Simulation summary

intermetallic Ni2AuCuSn4 (P-3m1), (10-10) surface, thickness t = 10.5 Å
functional: DFT-HSE06
remark: doubtful: it includes the strain energy of another functional's geometry
surface energy: 1.03 J/m²

calcium silver copper nitride Ca4AgCuN2 (Amm2), (010) surface, thickness t = 8.8 Å
functional: DFT-PBEsol
calculated band gap: 0.00 eV

MnFeSi (P3m1)
functional: SCAN
remark: not the ground state; doubtful
largest spin moment on one atom: 2.647 μB

magnesium copper indium sulfide Mg2CuInS4 (I-42m), Mn_{Cu} center, 1 out of 4
functional: DFT (LDA)
remark: doubtful: the moment doesn't fit the electron count, so bands are partly filled on this k-mesh
calculated widest gap near the Fermi level: 0.760 eV
calculated gap between filled and empty levels: 0.000 eV

intermetallic LiTaCoAl (F-43m), neutral Vac_{Ta} center, vs. pure elements, 32 atoms/cell
functional: vdW-DF2
remark: doubtful
formation energy: 1.50 eV

Cd3Zn5S5Se3 (Pm)
functional: DFT (LDA)
calculated widest gap near the Fermi level: 0.788 eV
calculated gap between filled and empty levels: 0.788 eV

HfS3 (P21/m), Ni substituting for S (site 3 of 3), 16.7% Ni
functional: optB88-vdW
calculated gap between filled and empty levels: 0.154 eV

4H-carborundum, neutral Ag_{i} center, vs. pure elements, 72 atoms/cell
functional: r²SCAN+rVV10
formation energy: 11.25 eV